Calculated properties

According to r2SCAN meta-GGA, La3GaGe (Pmmn) has an absorption of a small sphere in water (400 to 700 nm) of 19 μm²/μm³ and an absorption of a small sphere in water (700 to 1350 nm) of 6.0 μm²/μm³. At the r2SCAN+rVV10 level, orthorhombic RbLiPuTe3 (Cmcm, No. 63) shows an electron density of states mass of 7.1 m_e, an effective density of conduction states at 300 K of 4.8e+20 per cm³, a distance to the next conduction band of its spin of 0.00 eV, a hole mass of 2.0 m_e, a hole density of states mass of 2.8 m_e and an effective density of valence states at 300 K of 1.2e+20 per cm³.